In2TeSe (P-6m2), start: HSE06
functional: G0W0@HSE06 with spin-orbit coupling
theoretical band gap: 0.95 eV

MoSb3C8N8H20F24 (P1)
functional: r²SCAN+rVV10
theoretical band gap: 0.68 eV